Computed values

[r²SCAN+D3(BJ)] monoclinic SnTaS4 (space group P21/m), two-dimensional (2D) nanosheet, 1 layer: work function = 5.72 eV
[HSE] PdPtGe (space group P4/nmm), (100) surface, 7.7 Å film (remark: doubtful: it includes the strain energy of another functional's geometry): surface energy = 1.38 J/m²
[PET-OMAD-S (machine-learned potential)] Pd2AgAuZn (space group Cmcm): shear modulus (Hill average) = 48.94 GPa, Young's modulus (Hill average) = 132.8 GPa, highest zone-centre vibration of the computed cell = 224.6 cm⁻¹, energy of mixing from Pd2Au2Zn and Pd2Ag2Zn in the I4/mmm structure = -13.64 meV/atom, Poisson's ratio (Hill average) = 0.356, longitudinal speed of sound in a polycrystal = 4.131 km/s
[HSEsol] rhombohedral NiSr2Ge (space group R3m): density of states within about 0.2 eV of the Fermi level = 0.609 states/eV per atom, mean Fermi velocity = 3.303 10⁵ m/s
[HSE] monoclinic Sc4SbTeS3 (space group Cm): formation energy = -1.74 eV per atom
[r²SCAN] tetragonal Cd2SeTe (space group P4/nmm), (100) face, 6.2 Å film: work function = 4.91 eV
[GAM] trigonal Mg2SrF6 (space group P-31m), (10-11) face, 13.6 Å film: electron affinity = 1.75 eV
[HSE12] orthorhombic InSc3N4 (space group Pmmn), (100) face, 8.0 Å film (remark: doubtful: it includes the strain energy of another functional's geometry): surface energy = 2.83 J/m²
[SCAN] tetragonal silver gallium disulfide (AgGaS2) (space group I4/mcm) (remark: doubtful): refractive index at 589 nm = 2.944, extinction coefficient at 589 nm = 0.052; vs experimental value: AgGaS2 (chalcopyrite, I-42d): refractive index 2.4
[HSE] tetragonal lanthanum copper oxytelluride (LaCuOTe) (space group P4/nmm), arsenic-for-tellurium substitution, 1 in 8 (remark: doubtful: it includes the strain energy of another functional's geometry): substitution energy = 1.03 eV
[GGA-PBEsol] La2IrPd (space group Amm2), (010) surface, 5.9 Å film: density of states within about 0.2 eV of the Fermi level = 0.657 states/eV per atom
[PET-MAD-S 1.6 (machine-learned potential)] tetragonal Ru3HfSc2 (space group P4/mmm), neutral interstitial hydrogen atom, 24-atom cell, from the pure elements: formation energy = -0.48 eV